AuLiF<sub>6</sub> [R-3] by r2SCAN => upper limit of the phonon spectrum 670 cm-1, highest zone-center longitudinal optical phonon frequency 669 cm-1, DOS-weighted average phonon frequency ω<sub>av</sub> 309 cm-1, Debye temperature from the mean phonon frequency 593 K, widest phononic band gap 204 cm-1, zero-point energy 57.5 meV atom⁻¹
Y<sub>3</sub>C<sub>4</sub> [P4/mnc] by r2SCAN => phonon free energy at 50 K 72 meV atom⁻¹, phonon free energy at 100 K 70 meV atom⁻¹, phonon free energy at 200 K 60 meV atom⁻¹, phonon free energy at 298 K 42 meV atom⁻¹, phonon free energy at 600 K -48 meV atom⁻¹, phonon free energy at 1000 K -222 meV atom⁻¹
HfSnP<sub>2</sub>O<sub>8</sub> [C2/m], p-type transport by r2SCAN + spin-orbit coupling => Seebeck coefficient S at T = 600 K and doping concentration 1e+18 cm⁻³ 725 μV/K, Seebeck coefficient S at T = 600 K and doping concentration 1e+19 cm⁻³ 527 μV/K, Seebeck coefficient S at T = 600 K and doping concentration 1e+20 cm⁻³ 331 μV/K, Seebeck coefficient S at T = 600 K and doping concentration 1e+21 cm⁻³ 146 μV/K
ZrSnO4 [I-4m2], at 300 K by r2SCAN => phonon thermal conductivity along the a axis 23 W/mK, lattice thermal conductivity along [010] 23 W/mK, phonon thermal conductivity parallel to c 12 W/mK